- antipolar orthorhombic (Pbca) HfO2 with Y on 12.5% of the cation sites, Ce on 6.25% of the cation sites and compensating vacancies on 3.12% of the O sites, stress-free, one quasi-random Hf26Y4Ce2O62 cell: r²SCAN+rVV10 average AIM (Bader) charge of Y 2.25 e, average AIM (Bader) charge of Hf 2.72 e, average AIM (Bader) charge of Ce 2.40 e, average AIM (Bader) charge of O -1.36 e
- tetragonal (P42/nmc) Hf0.5Zr0.5O2 with Y on 12.5% of the cation sites and compensating vacancies on 3.12% of the O sites, clamped to the polar phase's (001) plane at +2% biaxial strain, in its own lowest orientation, one quasi-random Hf14Zr14Y4O62 cell: r²SCAN+rVV10 (remark: the tetragonal cell is distorted, and is tetragonal only on average) average AIM (Bader) charge of Y 2.27 e, average AIM (Bader) charge of Hf 2.72 e, average AIM (Bader) charge of Zr 2.68 e, average AIM (Bader) charge of O -1.37 e
- polar orthorhombic (Pca21) ZrO2 with Y on 3.12% of the cation sites and Nb on 3.12% of the cation sites, stress-free, one quasi-random Zr30YNbO64 cell: r²SCAN+rVV10 average AIM (Bader) charge of Y 2.25 e, average AIM (Bader) charge of Zr 2.69 e, average AIM (Bader) charge of Nb 2.88 e, average AIM (Bader) charge of O -1.34 e
- monoclinic (P21/c) Hf0.5Zr0.5O2 with Y on 6.25% of the cation sites and compensating vacancies on 1.56% of the O sites, clamped to the polar phase's (001) plane at +3% biaxial strain, in its own lowest orientation, one quasi-random Hf15Zr15Y2O63 cell: r²SCAN+rVV10 average AIM (Bader) charge of Y 2.25 e, average AIM (Bader) charge of Hf 2.72 e, average AIM (Bader) charge of Zr 2.68 e, average AIM (Bader) charge of O -1.36 e
- monoclinic (P21/c) Hf0.5Zr0.5O2 with Y on 6.25% of the cation sites and F on 3.12% of the anion sites, stress-free, one quasi-random Hf15Zr15Y2O62F2 cell: r²SCAN+rVV10 average AIM (Bader) charge of Y 2.25 e, average AIM (Bader) charge of Hf 2.72 e, average AIM (Bader) charge of Zr 2.69 e, average AIM (Bader) charge of O -1.35 e, average AIM (Bader) charge of F -0.81 e
- yttrium-doped ZrO2, antipolar orthorhombic phase (Pbca), 6.25% of cation sites doped, 1.56% of oxygen sites vacant as compensation, εxx = εyy = -1% referred to the polar phase's (001) plane, this phase's own lowest-energy orientation, one SQS realization, Zr30Y2O63: r²SCAN+rVV10 average AIM (Bader) charge of Y 2.23 e, average AIM (Bader) charge of Zr 2.69 e, average AIM (Bader) charge of O -1.35 e
- tetragonal P42/nmc Hf0.5Zr0.5O2 with Y and Ta substituting 6.25% and 6.25% of the cations, respectively, εxx = εyy = -2% referred to the polar phase's (001) plane, this phase's own lowest-energy orientation, one SQS realization, Hf14Zr14Y2Ta2O64: r²SCAN+rVV10 average AIM (Bader) charge of Y 2.26 e, average AIM (Bader) charge of Hf 2.73 e, average AIM (Bader) charge of Zr 2.70 e, average AIM (Bader) charge of Ta 3.00 e, average AIM (Bader) charge of O -1.35 e
- HfO2 (polar orthorhombic, No. 29) doped with Y on 6.25% of cation sites and F on 3.12% of anion sites, 0 GPa, Hf30Y2O62F2 quasirandom supercell, single configuration: r²SCAN+rVV10 average AIM (Bader) charge of Y 2.26 e, average AIM (Bader) charge of Hf 2.73 e, average AIM (Bader) charge of O -1.37 e, average AIM (Bader) charge of F -0.82 e
- tetragonal (P42/nmc) HfO2 with Y on 3.12% of the cation sites, Sc on 3.12% of the cation sites and compensating vacancies on 1.56% of the O sites, stress-free, one quasi-random Hf30YScO63 cell: r²SCAN+rVV10 (remark: the tetragonal cell is distorted, and is tetragonal only on average) average AIM (Bader) charge of Y 2.26 e, average AIM (Bader) charge of Hf 2.73 e, average AIM (Bader) charge of Sc 2.11 e, average AIM (Bader) charge of O -1.37 e
- polar orthorhombic Hf0.5Zr0.5O2 (space group Pca2_1) with 3.12% of the cations replaced by Y and 3.12% by Ta, 0 GPa, Hf15Zr15YTaO64 quasirandom supercell, single configuration: r²SCAN+rVV10 average AIM (Bader) charge of Y 2.25 e, average AIM (Bader) charge of Hf 2.73 e, average AIM (Bader) charge of Zr 2.69 e, average AIM (Bader) charge of Ta 3.04 e, average AIM (Bader) charge of O -1.35 e
- yttrium- and cerium-doped Pca2_1 Hf0.5Zr0.5O2 with the two dopants on 6.25% and 3.12% of the cation sites respectively and 1.56% of the O sites vacant for charge compensation, 0 GPa, Zr15Hf14Y2CeO63 quasirandom supercell, single configuration: r²SCAN+rVV10 average AIM (Bader) charge of Y 2.25 e, average AIM (Bader) charge of Hf 2.73 e, average AIM (Bader) charge of Zr 2.69 e, average AIM (Bader) charge of Ce 2.37 e, average AIM (Bader) charge of O -1.35 e
- tetragonal HfO2 in P42/nmc with Y at 6.25% and Ti at 3.12% of the cation sites and O vacancies at 1.56% of the O sites for charge neutrality, 0 GPa, Hf29Y2TiO63 quasirandom supercell, single configuration: r²SCAN+rVV10 average AIM (Bader) charge of Y 2.26 e, average AIM (Bader) charge of Hf 2.74 e, average AIM (Bader) charge of Ti 2.32 e, average AIM (Bader) charge of O -1.37 e
- Hf0.25Zr0.75O2 with the monoclinic P21/c structure, Y acceptors on 12.5% of the cation sublattice, O-site vacancies (3.12%) providing charge compensation, 0 GPa, Zr21Hf7Y4O62 quasirandom supercell, single configuration: r²SCAN+rVV10 average AIM (Bader) charge of Y 2.24 e, average AIM (Bader) charge of Zr 2.67 e, average AIM (Bader) charge of Hf 2.72 e, average AIM (Bader) charge of O -1.36 e
- yttrium- and titanium-doped Pca2_1 ZrO2 with the two dopants on 12.5% and 6.25% of the cation sites respectively and 3.12% of the O sites vacant for charge compensation, 0 GPa, Zr26Y4Ti2O62 quasirandom supercell, single configuration: r²SCAN+rVV10 (remark: the polar phase is strongly distorted) average AIM (Bader) charge of Y 2.26 e, average AIM (Bader) charge of Zr 2.68 e, average AIM (Bader) charge of Ti 2.33 e, average AIM (Bader) charge of O -1.35 e
- polar orthorhombic (Pca21) ZrO2 with Y on 18.8% of the cation sites and compensating vacancies on 4.69% of the O sites, 0 GPa, Zr26Y6O61 quasirandom supercell, single configuration: r²SCAN+rVV10 (remark: the polar phase is strongly distorted; a more distorted form of the stress-free polar phase is lower) average AIM (Bader) charge of Y 2.24 e, average AIM (Bader) charge of Zr 2.68 e, average AIM (Bader) charge of O -1.36 e
- antipolar orthorhombic (Pbca) Hf0.5Zr0.5O2 with Y on 6.25% of the cation sites and compensating vacancies on 1.56% of the O sites, stress-free, one quasi-random Hf15Zr15Y2O63 cell: r²SCAN+rVV10 average AIM (Bader) charge of Y 2.23 e, average AIM (Bader) charge of Hf 2.73 e, average AIM (Bader) charge of Zr 2.69 e, average AIM (Bader) charge of O -1.36 e
- (Y, Ta) co-doped monoclinic ZrO2 (P21/c) with 6.25% Y and 6.25% Ta on the cation sites, 0 GPa, Zr28Y2Ta2O64 quasirandom supercell, single configuration: r²SCAN+rVV10 average AIM (Bader) charge of Y 2.24 e, average AIM (Bader) charge of Zr 2.68 e, average AIM (Bader) charge of Ta 3.04 e, average AIM (Bader) charge of O -1.34 e
- P21/c monoclinic ZrO2 with 12.5% Y and 6.25% Ge cation-site substitution and 3.12% compensating O-site vacancies, 0 GPa, Zr26Y4Ge2O62 quasirandom supercell, single configuration: r²SCAN+rVV10 average AIM (Bader) charge of Y 2.24 e, average AIM (Bader) charge of Zr 2.67 e, average AIM (Bader) charge of Ge 2.55 e, average AIM (Bader) charge of O -1.35 e
- polar orthorhombic (Pca21) ZrO2 with Y on 12.5% of the cation sites and compensating vacancies on 3.12% of the O sites, with the dopants clustered on neighbouring sites, stress-free, Zr28Y4O62 cell: r²SCAN+rVV10 (remark: the polar phase is strongly distorted) average AIM (Bader) charge of Y 2.24 e, average AIM (Bader) charge of Zr 2.69 e, average AIM (Bader) charge of O -1.36 e
- yttrium- and titanium-doped Pca2_1 ZrO2 with the two dopants on 6.25% and 3.12% of the cation sites respectively and 1.56% of the O sites vacant for charge compensation, 0 GPa, Zr29Y2TiO63 quasirandom supercell, single configuration: r²SCAN+rVV10 average AIM (Bader) charge of Y 2.25 e, average AIM (Bader) charge of Zr 2.69 e, average AIM (Bader) charge of Ti 2.32 e, average AIM (Bader) charge of O -1.35 e
- monoclinic (P21/c) HfO2 with Y on 6.25% of the cation sites, Ce on 3.12% of the cation sites and compensating vacancies on 1.56% of the O sites, stress-free, one quasi-random Hf29Y2CeO63 cell: r²SCAN+rVV10 average AIM (Bader) charge of Y 2.24 e, average AIM (Bader) charge of Hf 2.72 e, average AIM (Bader) charge of Ce 2.38 e, average AIM (Bader) charge of O -1.36 e
- charge-compensated Y-doped tetragonal HfO2 (P42/nmc) with Y on 6.25% of cation sites and vacancies on 1.56% of O sites, εxx = εyy = 0% referred to the polar phase's (001) plane, this phase's own lowest-energy orientation, one SQS realization, Hf30Y2O63: r²SCAN+rVV10 (remark: the tetragonal cell is distorted, and is tetragonal only on average) average AIM (Bader) charge of Y 2.26 e, average AIM (Bader) charge of Hf 2.73 e, average AIM (Bader) charge of O -1.37 e
- (Y, Ta) co-doped monoclinic ZrO2 (P21/c) with 6.25% Y and 6.25% Ta on the cation sites, εxx = εyy = -2% referred to the polar phase's (001) plane, this phase's own lowest-energy orientation, one SQS realization, Zr28Y2Ta2O64: r²SCAN+rVV10 average AIM (Bader) charge of Y 2.23 e, average AIM (Bader) charge of Zr 2.68 e, average AIM (Bader) charge of Ta 3.03 e, average AIM (Bader) charge of O -1.34 e
- Hf0.5Zr0.5O2:Y,Gd (antipolar Pbca, Y = 6.25% of cations, Gd = 6.25% of cations, compensating V_O = 3.12% of O sites), 0 GPa, Hf14Zr14Y2Gd2O62 quasirandom supercell, single configuration: r²SCAN+rVV10 average AIM (Bader) charge of Y 2.25 e, average AIM (Bader) charge of Hf 2.72 e, average AIM (Bader) charge of Zr 2.68 e, average AIM (Bader) charge of Gd 2.20 e, average AIM (Bader) charge of O -1.36 e
- monoclinic (P21/c) Hf0.5Zr0.5O2 with Y on 6.25% of the cation sites, Ge on 3.12% of the cation sites and compensating vacancies on 1.56% of the O sites, stress-free, one quasi-random Zr15Hf14Y2GeO63 cell: r²SCAN+rVV10 average AIM (Bader) charge of Y 2.24 e, average AIM (Bader) charge of Hf 2.72 e, average AIM (Bader) charge of Zr 2.68 e, average AIM (Bader) charge of Ge 2.46 e, average AIM (Bader) charge of O -1.35 e
- tetragonal Hf0.5Zr0.5O2 in P42/nmc with Y at 3.12% and Sc at 3.12% of the cation sites and O vacancies at 1.56% of the O sites for charge neutrality, 0 GPa, Hf15Zr15YScO63 quasirandom supercell, single configuration: r²SCAN+rVV10 average AIM (Bader) charge of Y 2.26 e, average AIM (Bader) charge of Hf 2.74 e, average AIM (Bader) charge of Zr 2.70 e, average AIM (Bader) charge of Sc 2.11 e, average AIM (Bader) charge of O -1.36 e